Crystal & Symmetry & System & Theory & Remark & Result & lab value \\
\hline
Ca2AgCu4As3 & C222, No. 21 & tellurium substituting for arsenic (Te_As) (4-fold site), 1 out of 9 & optPBE-vdW & doubtful: it includes the strain energy of another functional's geometry & substitution energy 0.05 eV & - \\
Ta3Cr(1 1 0) surface & P4/mmm, No. 123 & slab thickness = 6.7 Å & HISS+SOC & - & work function 4.89 eV & - \\
Bi2S2Se & - & neutral missing selenium atom (v_Se) in a sheet, 35-atom supercell, referenced to the pure elements & DFT-PBEsol & - & formation energy 1.98 eV & - \\
CaMo6Te6 & P-6, No. 174 & neutral calcium-on-molybdenum antisite defect (Ca_Mo) (site 1 of 2), 26-atom supercell, referenced to the pure elements & DFT (LDA) & doubtful: it includes the strain energy of another functional's geometry & formation energy -0.16 eV & - \\
PtI3 & P321, No. 150 & - & DFT-HSE06 & doubtful: it includes the strain energy of another functional's geometry & formation energy -0.10 eV per atom & Pt2I6 (phase not stated): formation enthalpy -168 kJ/mol \\
LaPbSbO6 & P312, No. 149 & - & DFT-r2SCAN & - & calculated smallest direct gap 2.828 eV & - \\
HfTi4Te10 & P-3m1 & As substituting for Te (site 5 of 5), 1 in 30 & optPBE-vdW & doubtful: it includes the strain energy of another functional's geometry & substitution energy 0.66 eV & - \\
MgLaPd2(10-10) surface & R-3m, No. 166 & slab thickness = 7.8 Å & HISS & - & density of states within about 0.2 eV of the Fermi level 0.365 states/eV per atom & - \\
ordered Sc0.5Al0.5N & - & (001) surface slab, film thickness ~8 Å, {100}-oriented with respect to the parent cubic axes, Y in place of the outermost Sc & DFT-HSE06 & - & electron affinity 1.62 eV & - \\
BaYNO(0 1 0) surface & Pca21, No. 29 & slab thickness = 8.4 Å & DFT-PBEsol & - & surface energy 0.36 J/m² & - \\
B3N2As & P3m1 & neutral N interstitial, 48-atom cell & GFN1-xTB (tight binding) & - & density of states within about 0.4 eV of the Fermi level 0.033 states/eV per atom & - \\
SrCaNb2O6 & I-42m & - & vdW-DF-C09 & doubtful: it includes the strain energy of another functional's geometry & formation energy -3.13 eV per atom & - \\
NiAuZn6 & P4/mmm & - & DFT-PBEsol & - & density of states within about 0.4 eV of the Fermi level 0.285 states/eV per atom & - \\
LaPd4Sn2 & P42/mnm, No. 136 & - & MACE-MPA-0 (machine-learned potential) & - & formation energy -0.67 eV per atom & - \\
Pu2Pd2In(1 0 0) surface & P4/mbm, No. 127 & slab thickness = 3.7 Å & DFT-PBEsol & not the ground state & calculated band gap 0.00 eV & - \\
BaAuSn & Imm2 & (100) surface, 7.4 Å film & DFT-PBEsol & - & surface energy 0.74 J/m² & - \\